DFT results

Task: estimate the scalar-relativistic r²SCAN result for an isolated pair of neutral Zn and Xe atoms (lowest electronic state found, classical scattering by the repulsive part of the potential, by centre-of-mass energy) (remark: not checked against measurements).
Answer: momentum transfer cross-section σ$_{mt}$ at a collision energy of 100 eV 4.64 Å², momentum transfer cross-section σ$_{mt}$ at a collision energy of 300 eV 2.91 Å², momentum transfer cross-section σ$_{mt}$ at a collision energy of 1000 eV 1.63 Å² and momentum transfer cross-section σ$_{mt}$ at a collision energy of 3000 eV 0.855 Å²

Task: estimate the scalar-relativistic PBE0 result for an isolated system of one neutral vanadium atom and one neutral tungsten atom (lowest state found, classical two-body scattering using the repulsive portion of V(R), COM collision energy) (remark: not checked against measurements).
Answer: momentum transfer cross-section σ$_{mt}$ at a collision energy of 100 eV 3.82 Å², momentum transfer cross-section σ$_{mt}$ at a collision energy of 300 eV 2.55 Å², momentum transfer cross-section σ$_{mt}$ at a collision energy of 1000 eV 1.49 Å² and momentum transfer cross-section σ$_{mt}$ at a collision energy of 3000 eV 0.811 Å²

Task: estimate the scalar-relativistic r²SCAN result for an isolated pair of neutral Y and Zr atoms (lowest electronic state found, classical scattering by the repulsive part of the potential, by centre-of-mass energy) (remark: not checked against measurements).
Answer: momentum transfer cross-section σ$_{mt}$ at a collision energy of 100 eV 4.89 Å², momentum transfer cross-section σ$_{mt}$ at a collision energy of 300 eV 3.10 Å², momentum transfer cross-section σ$_{mt}$ at a collision energy of 1000 eV 1.66 Å² and momentum transfer cross-section σ$_{mt}$ at a collision energy of 3000 eV 0.859 Å²

Task: estimate the scalar-relativistic PBE0 result for an isolated system of one neutral rubidium atom and one neutral tantalum atom (lowest state found, classical two-body scattering using the repulsive portion of V(R), COM collision energy) (remark: not checked against measurements).
Answer: momentum transfer cross-section σ$_{mt}$ at a collision energy of 100 eV 5.13 Å², momentum transfer cross-section σ$_{mt}$ at a collision energy of 300 eV 3.24 Å², momentum transfer cross-section σ$_{mt}$ at a collision energy of 1000 eV 1.81 Å² and momentum transfer cross-section σ$_{mt}$ at a collision energy of 3000 eV 1.00 Å²

Q: What does scalar-relativistic PBE0 give for an isolated system of one neutral iron atom and one neutral tantalum atom (lowest state found, classical two-body scattering using the repulsive portion of V(R), COM collision energy) (remark: not checked against measurements)?
A: The momentum transfer cross-section σ$_{mt}$ at a collision energy of 100 eV is 3.79 Å², the momentum transfer cross-section σ$_{mt}$ at a collision energy of 300 eV is 2.55 Å², the momentum transfer cross-section σ$_{mt}$ at a collision energy of 1000 eV is 1.52 Å² and the momentum transfer cross-section σ$_{mt}$ at a collision energy of 3000 eV is 0.845 Å².

Q: What does scalar-relativistic CCSD(T) give for an isolated system of one neutral tellurium atom and one neutral lutetium atom (lowest state found, classical two-body scattering using the repulsive portion of V(R), COM collision energy) (remark: not checked against measurements)?
A: The momentum transfer cross-section σ$_{mt}$ at a collision energy of 100 eV is 5.70 Å², the momentum transfer cross-section σ$_{mt}$ at a collision energy of 300 eV is 3.62 Å² and the momentum transfer cross-section σ$_{mt}$ at a collision energy of 1000 eV is 2.05 Å².

Q: What does scalar-relativistic MP2 give for an isolated pair of neutral Na and Pd atoms (lowest electronic state found, classical scattering by the repulsive part of the potential, by centre-of-mass energy) (remark: not checked against measurements)?
A: The momentum transfer cross-section σ$_{mt}$ at a collision energy of 100 eV is 3.42 Å².

Q: What does scalar-relativistic ωB97M-V give for an isolated system of one neutral gallium atom and one neutral hafnium atom (lowest state found, classical two-body scattering using the repulsive portion of V(R), COM collision energy) (remark: not checked against measurements)?
A: The momentum transfer cross-section σ$_{mt}$ at a collision energy of 100 eV is 4.49 Å², the momentum transfer cross-section σ$_{mt}$ at a collision energy of 300 eV is 2.85 Å², the momentum transfer cross-section σ$_{mt}$ at a collision energy of 1000 eV is 1.62 Å² and the momentum transfer cross-section σ$_{mt}$ at a collision energy of 3000 eV is 0.912 Å².

Q: What does scalar-relativistic ωB97M-V give for an isolated system of one neutral oxygen atom and one neutral hafnium atom (lowest state found, classical two-body scattering using the repulsive portion of V(R), COM collision energy) (remark: not checked against measurements)?
A: The momentum transfer cross-section σ$_{mt}$ at a collision energy of 100 eV is 2.71 Å², the momentum transfer cross-section σ$_{mt}$ at a collision energy of 300 eV is 1.71 Å², the momentum transfer cross-section σ$_{mt}$ at a collision energy of 1000 eV is 0.901 Å² and the momentum transfer cross-section σ$_{mt}$ at a collision energy of 3000 eV is 0.438 Å².

Task: estimate the scalar-relativistic LDA result for an isolated system of one neutral carbon atom and one neutral tellurium atom (lowest state found, classical two-body scattering using the repulsive portion of V(R), COM collision energy) (remark: not checked against measurements).
Answer: momentum transfer cross-section σ$_{mt}$ at a collision energy of 100 eV 2.93 Å², momentum transfer cross-section σ$_{mt}$ at a collision energy of 300 eV 1.66 Å², momentum transfer cross-section σ$_{mt}$ at a collision energy of 1000 eV 0.786 Å² and momentum transfer cross-section σ$_{mt}$ at a collision energy of 3000 eV 0.339 Å²

Task: estimate the scalar-relativistic LDA result for an isolated system of one neutral lithium atom and one neutral zinc atom (lowest state found, classical two-body scattering using the repulsive portion of V(R), COM collision energy) (remark: not checked against measurements).
Answer: momentum transfer cross-section σ$_{mt}$ at a collision energy of 100 eV 1.56 Å², momentum transfer cross-section σ$_{mt}$ at a collision energy of 300 eV 0.787 Å², momentum transfer cross-section σ$_{mt}$ at a collision energy of 1000 eV 0.315 Å² and momentum transfer cross-section σ$_{mt}$ at a collision energy of 3000 eV 0.122 Å²

Task: estimate the scalar-relativistic PBE0 result for an isolated system of one neutral boron atom and one neutral krypton atom (lowest state found, classical two-body scattering using the repulsive portion of V(R), COM collision energy) (remark: not checked against measurements).
Answer: momentum transfer cross-section σ$_{mt}$ at a collision energy of 100 eV 2.52 Å², momentum transfer cross-section σ$_{mt}$ at a collision energy of 300 eV 1.31 Å², momentum transfer cross-section σ$_{mt}$ at a collision energy of 1000 eV 0.569 Å² and momentum transfer cross-section σ$_{mt}$ at a collision energy of 3000 eV 0.229 Å²

Task: estimate the scalar-relativistic CCSD(T) result for an isolated system of one neutral palladium atom and one neutral platinum atom (lowest state found, classical two-body scattering using the repulsive portion of V(R), COM collision energy) (remark: not checked against measurements).
Answer: momentum transfer cross-section σ$_{mt}$ at a collision energy of 100 eV 5.26 Å²

Task: estimate the scalar-relativistic ωB97M-V result for an isolated system of one neutral potassium atom and one neutral lanthanum atom (lowest state found, classical two-body scattering using the repulsive portion of V(R), COM collision energy) (remark: not checked against measurements).
Answer: momentum transfer cross-section σ$_{mt}$ at a collision energy of 100 eV 4.99 Å², momentum transfer cross-section σ$_{mt}$ at a collision energy of 300 eV 2.92 Å², momentum transfer cross-section σ$_{mt}$ at a collision energy of 1000 eV 1.45 Å² and momentum transfer cross-section σ$_{mt}$ at a collision energy of 3000 eV 0.723 Å²

Q: What does scalar-relativistic ωB97M-V give for an isolated pair of neutral Ni and Lu atoms (lowest electronic state found, classical scattering by the repulsive part of the potential, by centre-of-mass energy) (remark: not checked against measurements)?
A: The momentum transfer cross-section σ$_{mt}$ at a collision energy of 100 eV is 3.93 Å², the momentum transfer cross-section σ$_{mt}$ at a collision energy of 300 eV is 2.59 Å², the momentum transfer cross-section σ$_{mt}$ at a collision energy of 1000 eV is 1.53 Å² and the momentum transfer cross-section σ$_{mt}$ at a collision energy of 3000 eV is 0.859 Å².

Task: estimate the scalar-relativistic CCSD(T) result for an isolated system of one neutral zirconium atom and one neutral platinum atom (lowest state found, classical two-body scattering using the repulsive portion of V(R), COM collision energy) (remark: not checked against measurements).
Answer: momentum transfer cross-section σ$_{mt}$ at a collision energy of 100 eV 4.93 Å² and momentum transfer cross-section σ$_{mt}$ at a collision energy of 300 eV 3.32 Å²

Task: estimate the scalar-relativistic PBE0 result for an isolated system of one neutral scandium atom and one neutral manganese atom (lowest state found, classical two-body scattering using the repulsive portion of V(R), COM collision energy) (remark: not checked against measurements).
Answer: momentum transfer cross-section σ$_{mt}$ at a collision energy of 100 eV 2.88 Å², momentum transfer cross-section σ$_{mt}$ at a collision energy of 300 eV 1.78 Å², momentum transfer cross-section σ$_{mt}$ at a collision energy of 1000 eV 0.977 Å² and momentum transfer cross-section σ$_{mt}$ at a collision energy of 3000 eV 0.476 Å²

Q: What does scalar-relativistic MP2 give for an isolated pair of neutral H and Y atoms (lowest electronic state found, classical scattering by the repulsive part of the potential, by centre-of-mass energy) (remark: not checked against measurements)?
A: The momentum transfer cross-section σ$_{mt}$ at a collision energy of 100 eV is 1.11 Å², the momentum transfer cross-section σ$_{mt}$ at a collision energy of 300 eV is 0.492 Å², the momentum transfer cross-section σ$_{mt}$ at a collision energy of 1000 eV is 0.161 Å² and the momentum transfer cross-section σ$_{mt}$ at a collision energy of 3000 eV is 0.0506 Å².

Q: What does scalar-relativistic ωB97M-V give for an isolated system of one neutral boron atom and one neutral silicon atom (lowest state found, classical two-body scattering using the repulsive portion of V(R), COM collision energy) (remark: not checked against measurements)?
A: The momentum transfer cross-section σ$_{mt}$ at a collision energy of 100 eV is 1.72 Å², the momentum transfer cross-section σ$_{mt}$ at a collision energy of 300 eV is 0.834 Å², the momentum transfer cross-section σ$_{mt}$ at a collision energy of 1000 eV is 0.335 Å² and the momentum transfer cross-section σ$_{mt}$ at a collision energy of 3000 eV is 0.114 Å².

Task: estimate the scalar-relativistic MP2 result for an isolated pair of neutral As and Zr atoms (lowest electronic state found, classical scattering by the repulsive part of the potential, by centre-of-mass energy) (remark: not checked against measurements).
Answer: momentum transfer cross-section σ$_{mt}$ at a collision energy of 100 eV 4.52 Å², momentum transfer cross-section σ$_{mt}$ at a collision energy of 300 eV 2.78 Å², momentum transfer cross-section σ$_{mt}$ at a collision energy of 1000 eV 1.47 Å² and momentum transfer cross-section σ$_{mt}$ at a collision energy of 3000 eV 0.790 Å²

Task: estimate the scalar-relativistic Hartree-Fock result for an isolated system of one neutral fluorine atom and one neutral arsenic atom (lowest state found, classical two-body scattering using the repulsive portion of V(R), COM collision energy) (remark: not checked against measurements).
Answer: momentum transfer cross-section σ$_{mt}$ at a collision energy of 100 eV 2.58 Å², momentum transfer cross-section σ$_{mt}$ at a collision energy of 300 eV 1.57 Å², momentum transfer cross-section σ$_{mt}$ at a collision energy of 1000 eV 0.735 Å² and momentum transfer cross-section σ$_{mt}$ at a collision energy of 3000 eV 0.331 Å²

Task: estimate the scalar-relativistic MP2 result for an isolated pair of neutral He and Pt atoms (lowest electronic state found, classical scattering by the repulsive part of the potential, by centre-of-mass energy) (remark: not checked against measurements).
Answer: momentum transfer cross-section σ$_{mt}$ at a collision energy of 100 eV 1.65 Å², momentum transfer cross-section σ$_{mt}$ at a collision energy of 300 eV 0.904 Å², momentum transfer cross-section σ$_{mt}$ at a collision energy of 1000 eV 0.400 Å² and momentum transfer cross-section σ$_{mt}$ at a collision energy of 3000 eV 0.161 Å²

Task: estimate the scalar-relativistic CCSD(T) result for an isolated pair of neutral F and Xe atoms (lowest electronic state found, classical scattering by the repulsive part of the potential, by centre-of-mass energy) (remark: not checked against measurements).
Answer: momentum transfer cross-section σ$_{mt}$ at a collision energy of 100 eV 3.31 Å², momentum transfer cross-section σ$_{mt}$ at a collision energy of 300 eV 2.04 Å², momentum transfer cross-section σ$_{mt}$ at a collision energy of 1000 eV 0.994 Å² and momentum transfer cross-section σ$_{mt}$ at a collision energy of 3000 eV 0.461 Å²

Task: estimate the scalar-relativistic MP2 result for an isolated system of one neutral yttrium atom and one neutral ruthenium atom (lowest state found, classical two-body scattering using the repulsive portion of V(R), COM collision energy) (remark: not checked against measurements; less sure, as one determinant describes the pair poorly; far from CCSD(T), as second order isn't enough).
Answer: momentum transfer cross-section σ$_{mt}$ at a collision energy of 100 eV 4.41 Å², momentum transfer cross-section σ$_{mt}$ at a collision energy of 300 eV 2.98 Å² and momentum transfer cross-section σ$_{mt}$ at a collision energy of 1000 eV 1.72 Å²